Calculated properties

layered hexagonal aluminum nitride (11-20) [P63/mmc, hexagonal], 5.0 Å film / hybrid DFT (HSE06) / VBM depth below vacuum: 5.8 eV; vs experimental value: AlN (P63mc): ionisation energy = 9.5 eV (air-exposed epitaxial film, unchanged after sputter and anneal, synchrotron ARUPS)
ScInAlN3 (11-20) [P3m1, trigonal], 6.2 Å film / DFT (PBE) / VBM depth below vacuum: 4.2 eV
ordered In0.5Ga0.25Al0.25N (010) [Cm, monoclinic], 8.4 Å film / PBE+D4 / VBM depth below vacuum: 5.3 eV
Ga3PBi2 (100) [Imm2, orthorhombic], 4.2 Å film / r²SCAN+SOC / VBM depth below vacuum: 4.7 eV
NaSnN (11-20) [P63mc, hexagonal], 10.0 Å film / hybrid DFT (HSE06) / VBM depth below vacuum: 3.9 eV
LiI [P63mc], (10-10) surface, 4.0 Å film / PBE+D3(BJ) / VBM depth below vacuum: 6.5 eV; vs experimental value: LiI (Fm-3m): ionisation energy = 7.3 eV (photoemission threshold)
NaBiTe2 (11-20) [R-3m, rhombohedral], 6.8 Å film / DFT (PBE) / VBM depth below vacuum: 4.5 eV
HfS2, sheet / LAK / VBM depth below vacuum: 6.9 eV
hexagonal diamond tin (0001) [P63/mmc, hexagonal], 7.6 Å film, hydrogen-capped / DFT (r2SCAN) / VBM depth below vacuum: 4.7 eV
ordered GaTe0.5Se0.5, atomically thin sheet / DFT (r2SCAN) (remark: doubtful) / VBM depth below vacuum: 5.8 eV
Sc2AlN3 [Cmc21], (100) surface, 10.6 Å film / DFT (PBEsol) / VBM depth below vacuum: 2.8 eV
germanium telluride (001) [Pnma, orthorhombic], 6.4 Å film / DFT (PBEsol) / VBM depth below vacuum: 4.9 eV